Formula, Symmetry, Case, Method, Calculated gap between filled and empty levels [eV]
ordered Si0.5Sn0.5, Pmm2, "arsenic on the tin site (As_Sn) (site 3 of 4), with 6.25% arsenic", r2SCAN, 0.000